DFT results

DFT-HSE06 predicts that a Rh_W center in WO₃ (P2₁/c) has a d_min(Rh–O), q = -1 of 1.73 Å, a Rh off-site displacement, q = -1 of 0.20 Å, a d_min(Rh–O), q = -2 of 1.83 Å, a Rh off-site displacement, q = -2 of 0.17 Å, a d_min(Rh–O), q = -3 of 1.94 Å and a Rh off-site displacement, q = -3 of 0.19 Å.
PBEsol on HSE06 geometries predicts that the Be_Si-Mg_Si associate in 4H-SiC (P6₃mc) (4H polytype, charge 0, spin 1, on the hexagonal site of Si and the hexagonal site of Si, about C1 symmetry, nucleus: C with 1 Be at 1.79 Å, 2 Si at 1.85 to 1.86 Å and 1 Mg at 2.14 Å, 3.58 Å from the atom with the most spin) (remark: may be spin-contaminated) has a carbon-13 contact hyperfine coupling of -0.73 MHz, a b(¹³C) (where A∥ = a + 2b) of 0.85 MHz and an atomic spin population (Voronoi partitioning) of 0.046 electrons.
PBEsol ΔSCF on r2SCAN+rVV10 geometries predicts that an N atom (bonded to 2 C and Si, and to Si of the surface) of intact adsorbed SiH3(NEt2) on pristine (010) facet of Pnma NiSi (smallest lattice constant b) (coverage 0.89 per nm²) (remark: its lab check passed, but had no case like this; the thin slab distorts; the surface is metastable, as it has a lower form) has a N 1s core-level binding energy relative to EF (calibrated against one experimental peak) of 399.96 eV.
r2SCAN ΔSCF on r2SCAN+rVV10 geometries predicts that a surface O atom (bonded to 2 Al, and to Si of the adsorbate; 1.9 Å below the adsorbate-free surface's top heavy atom) beside reacted SiHCl3 (split into Cl2HSi (on O) and Cl (on Al)) on amorphous Al2O3 with 7.2 F per nm² (coverage 0.90 per nm²) (remark: its lab check passed, but had no case like this; one small patch, and a learned potential made the glass; the surface is metastable, as it has a lower form; other products may be lower) has an EB(O 1s) (adsorbate-free surface E_vac = 0, calibrated to one experimental line) of 538.69 eV, a ΔBE(O 1s) vs. the substrate peak of 0.97 eV, an initial-state term of ΔEB(O 1s) relative to the substrate line of 0.90 eV and an O 1s final-state shift vs. the substrate line of 0.07 eV.
r2SCAN with a full core hole predicts that an O atom (of a hydroxyl; neighbours Ga at 1.89 Å (which has 4 O), Zn at 2.17 Å (5 O), In at 2.19 Å (5 O); H at 1.012 Å; 1.01 Å from the defect) at interstitial H (charge +1; as a hydroxyl; nearest metals Ga at 2.5 Å, In at 2.6 Å, In at 2.6 Å, Zn at 2.8 Å and In at 2.9 Å) in amorphous In-Ga-Zn oxide (In:Ga:Zn = 2:1:1) (1 eV broadening, energy scale calibrated to ZnO's measured peak) (remark: such values missed their lab check; a learned potential made the glass) has an E_onset (O K-edge, σ = 0.25 Mb) of 533.75 eV, a center of gravity of the O K-edge absorption from 528 to 548 eV of 539.93 eV, an O K-edge XANES peak energy (peak 1 of 2) of 535.6 eV and an absorption peak position E_peak at the O K edge (peak 2 of 2) of 539.6 eV.
PBEsol ΔSCF on r2SCAN+rVV10 geometries predicts that a C atom (in C2H5Zn; bonded to 2 H, C and Zn) of reacted ZnEt2 (split into C2H5Zn (on O) and C2H5 (on Zn)) on hydroxyl-covered wurtzite-type ZnO(0001) bearing 5.6 bridge-bonded OH groups per square nanometer (coverage 0.92 per nm²) (remark: not checked against measurements; the slab has an unscreened polarization field; other products may be lower) has a core-level C 1s binding-energy shift relative to C bonded to 2 H, C and Zn in gaseous ZnEt2 of -2.48 eV.
spin-polarized r2SCAN+rVV10 on geometries relaxed without spin predicts that the TiN/AlN/TiN stack in short circuit ((0001)-oriented wurtzite film, Ti-terminated (111) electrodes) (8 cation planes thick, rock-salt TiN strained to fit the film, abrupt single-domain model, with 1/3 N removed for each outermost cation at its top interface, at the bottom electrode) (remark: the same calculation in r2SCAN+rVV10 missed its lab check; sensitive to spin; includes any change in the interface's bonding) has a change in electron Schottky barrier height on polarization reversal (P away from minus toward the electrode) of -0.19 eV.
DFT-HSE06 predicts that a Mo_C center in cubic diamond (C) (charge 0, spin 1, about Td symmetry, nucleus: C with 4 C at 1.50 to 1.56 Å, 2.59 Å from the atom with the most spin, mean of 12 alike) has a carbon-13 contact hyperfine coupling of 20.8 MHz, a b(¹³C) (where A∥ = a + 2b) of 1.64 MHz, an atomic spin population (Voronoi partitioning) of 0.025 electrons, a l = 0 projected spin population in the atom's PAW sphere of 0.006 electrons and a local p-channel spin population (PAW-sphere projection) of 0.012 electrons.
LAK on r2SCAN geometries predicts that an O atom (bonded to 2 In and 2 Zn; 2.81 Å from the defect) at an O vacancy with one H 3.9 Å away (charge -1; as H on metal; the missing O was bonded to 1 In and 3 Zn; the metals nearest to the vacant site are In at 1.7 Å, Zn at 1.8 Å, In at 2.4 Å, In at 2.5 Å and Zn at 3.2 Å) in a-In-Zn-O (cation ratio In:Zn = 1:2) (remark: such values missed their lab check; a learned potential made the glass; it may ionize in a larger cell; metals trap two of the electrons, and in HSE06 such forms are almost never as stable as charge +1; includes a lasting rearrangement of the glass) has a ¹⁷O NMR quadrupolar coupling parameter C_Q of 3.24 MHz.
DFT-PBEsol gives diffusion of the pair of substitutional Pd and a vacancy on Ni sites along the Σ3 (111)[11̄0] symmetric tilt grain boundary in CsCl-type NiAl (remark: not checked against measurements; a lower path may exist) a ΔEm ([11̄0]) of 2.60 eV, a ΔEm ([112̄]) of 2.60 eV, a minimum migration barrier over directions, relative to the bulk value of 0.02 eV and a migration barrier in the easiest direction minus the bulk's, plus the segregation energy of -0.39 eV.
DFT-PBEsol gives perovskite KTaO3 ((111) film at +2% biaxial strain, space group Cm) (remark: not checked against measurements) a computed band gap Eg of 2.13 eV.
rev-vdW-DF2 gives a 5-atom Zn cluster on monolayer MoSe2 (lowest form found, unreacted with the surface) (remark: the same calculation in r2SCAN+rVV10 missed its lab check; a larger cell may hold a lower, longer shape) an energy gain per atom on clustering of isolated adatoms (positive if clustering is favorable) of 0.17 eV, a dissociation energy for loss of one atom as an isolated adatom of 0.26 eV, an E/atom above the bulk metal of 0.78 eV, a mean adsorption energy per atom relative to free atoms (positive = exothermic) of 0.33 eV and a binding energy relative to separate adsorbed clusters of 3 and 2 atoms (positive if bound) of 0.35 eV.
r2SCAN+rVV10 gives the reaction Si-C + HBr → Si-Br + H-C of one molecule with one Si-C bond in hydrogenated amorphous silicon carbide (a-SiC:H, 42 at.% H, Si₄₀C₄₄H₆₀ cell) (at one 1.9 Å bond picked for a low transition state, with the attacked Si bonded to 4 C, and the leaving C to 4 Si at angles of 84°, 104° and 136° to the bond, in the product) (remark: the glass is a bond-switching model) a Bader charge on the attacked Si atom of 2.66 e, a q_Bader(leaving C) of -2.09 e, a Bader effective charge of the Br atom originating from the molecule of -0.65 e and a Bader charge q(H) of the transferred atom of 0.00 e.
DFT-r2SCAN predicts that zinc-doped AlSb (F-43m) with a dopant concentration of 2.7×10²⁰ atoms/cm³ (1.56% of the aluminum replaced) (periodic array of neutral dopants, at the undoped r2SCAN+rVV10 lattice, no spin-orbit coupling) (remark: not checked against measurements) has a zone-folding-corrected Fermi velocity ratio vF(doped)/vF(undoped band) of 0.97, a spectral weight of the unfolded band at the Fermi surface of 92 %, a fraction of the band's weight on zinc at the Fermi surface of 1.4 % and a pre-doping band weight on the replaced atom at EF of 0.2 %.
DFT-HSE06 predicts that the N_O-Sc_Hf associate in monoclinic HfO₂ (charge +1, spin 1/2, on the O site with 3 Hf at a mean 2.08 Å, about C1 symmetry, nucleus: Hf with 7 O at 2.03 to 2.25 Å, 3.09 Å from the atom with the most spin) has an atomic spin population (Voronoi partitioning) of 0.010 electrons, a l = 0 projected spin population in the atom's PAW sphere of 0.001 electrons, a local p-channel spin population (PAW-sphere projection) of 0.001 electrons and a d contribution to the site's PAW-sphere spin magnetisation of 0.008 electrons.
r2SCAN+rVV10 on rev-vdW-DF2 geometries gives an ordered monolayer of the carboxylic acid C13H26O2 (R-COOH → RCOO* + ½ H2, R = dodecyl) on bare (110)-oriented niobium surface (5.21 molecules per nm², 2 per cell) (remark: not checked against measurements) a φ (uncoated substrate) of 4.68 eV.
DFT-r2SCAN predicts that a freestanding 3.08 nm (111) film of Rh (Fm3̄m) (14 atomic layers, with 8 H atoms/nm² adsorbed in an ordered layer on the top face) (remark: this method missed its lab check on elements' work functions; magnetic here, unlike the bulk, perhaps spuriously) has an electron work function W, mean of the top and bottom sides of 5.18 eV.
DFT-HSE06 gives O_i point defect near the interface of a-HfO₂ on a-InGa₃Zn₂O₈ (1.0 Å into the amorphous InGa3Zn2O8 from interface 2, bonded to 1 Hf + 1 In + 2 O at charge +2, bonded to 2 Hf + 1 In at charge -2, Fermi level at the VBM of amorphous InGa3Zn2O8, against O2 molecules) (remark: one site in one model; the defect moves or rebonds away from this site; not checked against measurements) a formation energy of the defect with charge q = -1 of 3.39 eV.
RPBE//r2SCAN+rVV10 gives the etch step SF4(g) → F (on 1 Si) + SF3 (on 1 Si) (SF4 breaking its S-F bond) on bare Si(111), with adatoms and rest atoms (2×2) (1.54 nm² cell) (remark: not checked against measurements) an adsorption energy of the reactant in the initial state, negative when bound of -0.04 eV and an energy change from the separated reactants to the product of -3.06 eV.
DFT-r2SCAN gives decohesion between adjacent (0001) planes in MoP (P6̄m2) (WC-type structure, cut between atomic planes 1.59 Å apart, with P outermost on one side and Mo on the other, reconstructed in a cell of 6.47 × 6.47 Å at 60°) (remark: not checked against measurements) an ideal work of separation to form two relaxed surfaces in the most favorable configuration found with r2SCAN of 4.95 J m-2.
RPBE//rev-vdW-DF2 gives Ru(acac)2(CO)2 adsorbed on Ru(0001) precovered with 5.0 O per nm² (1.59 nm² cell, acac: acetylacetonate) (remark: the same calculation in rev-vdW-DF2 missed its lab check on clean surfaces) an adsorption energy E_ads (negative = bound) of 1.03 eV and a ΔΔE_ads vs. clean surface (positive = weaker binding) of 0.51 eV.
PBEsol on r2SCAN geometries gives vanadium diffusion via vacancies in TiSi₂ (Cmcm) (on Ti's site, paired with a vacancy of Ti, axes a < c < b, rich limits set by the pure elements or spontaneous vacancies, ignoring other compounds) (remark: the same calculation in r2SCAN missed its lab check; an upper bound; diffusion in real samples may be far faster) a diffusion activation energy at the equilibrium vacancy concentration under Ti-rich conditions of 7.61 eV and a diffusion activation energy at the equilibrium vacancy concentration under Si-rich conditions of 5.59 eV.
HSE06 ΔSCF on r2SCAN+rVV10 geometries gives an N atom (in C6H18N3Si; bonded to 2 C and Si, and to Si of the surface; N-C 1.49 to 1.50 Å, N-Si 2.02 Å, N-surface Si 1.81 Å) of reacted SiH(NMe2)3 (split into C6H18N3Si (on N and Si) and H (on N)) on bare β-Si₃N₄ (0001) surface (coverage 0.67 per nm²) (remark: its lab check passed, but had no case like this; the surface is metastable, as it has a lower form; other products may be lower) an EB(N 1s) (adsorbate-free surface E_vac = 0, calibrated to one experimental line) of 405.64 eV and a ΔBE(N 1s) vs. the substrate peak of 2.99 eV.
HSE06-D3(BJ) on r2SCAN+rVV10 geometries gives the WSe₂/Ga₂Se₃ heterobilayer with polar α-In₂Se₃-type Ga₂Se₃ (2×2 on √3×√3 cells, rotated by 30°, the polar layer strained to fit, the polar layer's dipole away from WSe2, which lies on its sixfold side) (remark: not checked against measurements) a ΔV (vacuum above minus vacuum below) of -1.222 V.